Computed values

Calculations on substitutional Ag in Si (elemental silicon) (charge 0, spin 1/2, about Cs symmetry, nucleus: Si with 3 Si at 2.32 to 2.34 Å and 1 Ag at 2.45 Å, 4.0 Å from the atom with the most spin) with r2SCAN on HSE06 geometries (remark: not the lowest state that a search found; not HSE06's ground state; may be spin-contaminated; sensitive to the k-mesh; rough, as it's sensitive to the k-mesh; the isotropic part lacks core polarization) yield an isotropic ²⁹Si hyperfine coupling a of -100 MHz and an axial ²⁹Si hyperfine coupling b (A∥ = a + 2b) of -26.1 MHz. With DD-PBE0, we obtain for interstitial O in amorphous In-Ga-Zn-O with an In:Ga:Zn atomic ratio of 2:1:3 (at a site where it rests at charge 0 as a peroxide ion, with O bonded to In at 2.15 Å, In at 2.27 Å, and O bonded to Zn at 1.93 Å, Zn at 2.07 Å, Fermi level at the conduction band minimum, against ½O2) (remark: a learned potential made the glass; not checked against measurements, and a related check on crystals missed; a single hole may be bound too weakly; one site in one model) a formation energy (charge -1) of 0.18 eV.